First-principles data

Formula; Case; Method; Remark; Result
m-HfO2(-111) chlorinated to 9.2 Cl per nm²; reaction Hf* + 4 Cl* + 2 HI(g) → Hf vacancy + HfCl2I2(g) + 2 HCl(g) at a top Hf atom (originally bonded to 4 O and 3 Cl), 1.31 nm² surface cell; r²SCAN+rVV10; "this method missed its lab check on which materials etch; includes the strain of a crowded layer; may include a rearrangement of the surface"; overall reaction energy per atom removed 1.79 eV
Ge-H bond oxidation by aqueous HO2⁻ (SiGe cluster model GeH(SiH3)(OH)-H); multistep oxidation in 1 M etchant with 3 extra explicit solvent waters; r²SCAN-D4/SMD//B3LYP-D4; "this method missed its lab check; ωB97M-V's barriers for Ge and SiGe are far above those from measured etch rates"; "Gibbs free energy barrier at 25 °C (largest rise from the reactants or any preceding minimum) 68.3 kJ mol⁻¹; log10 of the Eyring rate constant per bond (s⁻¹) at 25 °C and 1 M etchant 0.8"
dissociative ionization of gas-phase GaH(PH3) by electron impact to give Ga(PH3)⁺ + H + 2e⁻; -; ωB97M-V//ωB97X-D3(BJ); not checked against measurements; thermodynamic threshold energy at 0 K 8.14 eV
gas-phase reaction InH2Et → InH + C2H6; -; ωB97M-V//PBE0-D3(BJ); not checked against measurements; "ΔH^‡(298 K), single step 243.9 kJ mol⁻¹; one-step Gibbs energy of the transition state relative to the reactants at 298 K and 1 bar 243 kJ mol⁻¹; one-step Gibbs energy of the transition state relative to the reactants at 500 K and 1 bar 242 kJ mol⁻¹; one-step Gibbs energy of the transition state relative to the reactants at 700 K and 1 bar 243 kJ mol⁻¹"
bare Si(100), with buckled dimers (p(2×2)); "F atom (in C4F6, which has no bond to the surface; bonded to C; F-C 1.30 Å; one of 2 alike) of reacted octafluorocyclobutane (split into C4F6 (with no bond to the surface) and 2 × F (on Si)), coverage 0.85 per nm²"; r²SCAN on r²SCAN+rVV10 geometries; other products may be lower; "net Bader charge of the fluorine atom in the ground state -0.65 e; range (max − min) of F 1s shifts over like atoms in the initial-state approximation 0.10 eV"
loss of one O atom from adsorbed MoO(C6H6) to the Mo(111) surface, leaving Mo(C6H6)* and O*; -; harmonic transition-state theory on RPBE//rev-vdW-DF2; -; "log10 k_fwd (s⁻¹) at 200 °C 6.7; log10 k_fwd (s⁻¹) at 300 °C 7.8; log10 k_fwd (s⁻¹) at 400 °C 8.6; 300 °C reverse rate constant per site at unit coverages, log10(k/s⁻¹) 6.2"
In-Zn-O in the amorphous phase (In:Zn at. ratio 5:1); In atom (bonded to 6 O at 2.04 to 2.49 Å), defect-free quenched configuration #1; LAK on r²SCAN geometries; "such values missed their lab check, which had only other elements; a learned potential made the glass"; quadrupole coupling constant C_Q of ¹¹⁵In 239 MHz
the aqueous cleavage of the Ga-O bond of Ga(OH)2(H2O)-OIn(OH)2(H2O) (a cluster model of an oxide of In, Ga, Zn or Sn, such as IGZO or ITO) by F⁻; 3 further explicit waters, etchant at 1 mol/L, a path on which the metal first binds the new group; ωB97M-V/SMD//B3LYP-D4; "this method missed its lab check; includes the metal's uptake of water; the metal may hold too few waters; forms with a further bridge, which can be much lower, were left out"; "reactant-complex free energy at 25 °C, referenced to the free reactants -22.1 kJ mol⁻¹; ΔG‡(TS1) vs. separated reactants (Ga–F formation, 25 °C) 3.9 kJ mol⁻¹; G_rel of the intermediate after coordination of a new non-water ligand to the metal and before bond cleavage (25 °C, reference: separated reactants) -24.0 kJ mol⁻¹; G(TS2) − G(separated reactants) for the Ga–O bond-breaking step at 25 °C -3.9 kJ mol⁻¹; G(product complex) − G(separated reactants) at 25 °C -11.2 kJ mol⁻¹"
rock salt Al0.83Sc0.17N with In on 12.5% of the cation sites; stress-free, one quasi-random Al34Sc8In6N48 cell; DFT (PBEsol); not checked against measurements; cell parameter a 4.220 Å
the reaction SiClF2* → SiClF* + F* on Si-terminated IrSi(011) (axes b < a < c); -; harmonic transition-state theory on optB88-vdW//rev-vdW-DF2; the same calculation in rev-vdW-DF2 missed its lab check on barriers; "log10 k_fwd (s⁻¹) at 200 °C 9.4; log10 k_fwd (s⁻¹) at 300 °C 9.9; log10 k_fwd (s⁻¹) at 400 °C 10.3; 300 °C reverse rate constant per site at unit coverages, log10(k/s⁻¹) 6.1"
clean GaAs(001)-β2(2×4); reaction H2S(g) → SH* + H* (dissociative adsorption) at the two atoms of one dimer (bare As and bare As), the dimer is a top one, 2.55 nm² cell; transition-state theory on HSE06-D3(BJ)//r²SCAN+rVV10; "r2SCAN+rVV10 missed its lab check on barriers; the saddle may be that of another motion"; "log10 of the number of barrier crossings per second per free site from the gas at 1 Torr, 400 °C -2.3; log10 of the number of barrier crossings per second per free site from the gas at 1 Torr, 550 °C -1.5; log10 of the number of barrier crossings per second per free site from the gas at 1 Torr, 700 °C -0.9; log10 k_int (k_int in s⁻¹, from an intermediate) at 400 °C -0.5; log10 k_int (k_int in s⁻¹, from an intermediate) at 550 °C 1.8; log10 k_int (k_int in s⁻¹, from an intermediate) at 700 °C 3.5"
0°-aligned WS2 bilayer undergoing interlayer slip from AbA-BcB to AbA-CaC stacking; biaxial strain ε = -2%, site order: bottom to top, uppercase = anion; optB86b-vdW; "not checked against measurements; sensitive to the choice of valence shells"; "E_b 25.15 meV/Å²; sliding activation barrier E_a 13.36 meV per unit cell; sliding energy barrier per unit area 1.600 meV/Å²; maximum interlayer shear stress 451 MPa"
amorphous InGaZnO4 with 6.9 OH per nm²; "reaction O-AlCl2* + H2O → O-AlCl(OH)* + HCl (co-reactant's ligand exchange; following O-H* + AlCl3 → O-AlCl2* + HCl; the grafted Al is bonded to one O and one OH of the surface), 1.16 nm² cell"; transition-state theory on rev-vdW-DF2//r²SCAN+rVV10; "r2SCAN+rVV10 missed its lab check on barriers; a higher saddle may lie on the way; one patch of a glass that a learned potential made; the barrier may be largely the molecule's release from another site; the products lie above the transition state"; "log10 of the number of barrier crossings per second per free site from the gas at 1 Torr, 100 °C 1.0; log10 of the number of barrier crossings per second per free site from the gas at 1 Torr, 200 °C 1.1; log10 of the number of barrier crossings per second per free site from the gas at 1 Torr, 300 °C 1.2; log10 of the number of barrier crossings per second per free site from the gas at 1 Torr, 400 °C 1.3; log10 of the rate constant in s⁻¹ from the adsorbed state at 100 °C 1.9; log10 of the rate constant in s⁻¹ from the adsorbed state at 200 °C 4.1"
Cl⁺ fragment ion production via e⁻ + CrO2Cl2 → CrO2Cl + Cl⁺ + 2e⁻ in the gas phase; -; PBE0-D3(BJ)//ωB97X-D3(BJ); "not checked against measurements; the double hybrid and the other functionals disagree"; thermodynamic threshold energy at 0 K 15.89 eV
clean (100) surface of TiN; "reaction MeSH → SMe* + H* (by S-H scission, with the H going to the surface's N; MeSH = methanethiol), 1.16 nm² supercell"; rev-vdW-DF2//r²SCAN+rVV10; r2SCAN+rVV10 missed its lab check on barriers; "activation barrier from the adsorbed state 0.33 eV; transition-state energy referenced to the reactants at infinite separation -0.39 eV"
RuO3(OH)(a) → RuO3(a) + OH(a) on the (110) face of CsCl-prototype RuSi terminated by both Ru and Si; -; r²SCAN+rVV10//rev-vdW-DF2; "the same calculation in rev-vdW-DF2 missed its lab check; the surface itself rearranges; only an estimate, as no saddle converged; a reactant or product has no intact minimum"; activation energy (E_a) relative to the adsorbed reactant state 0.33 eV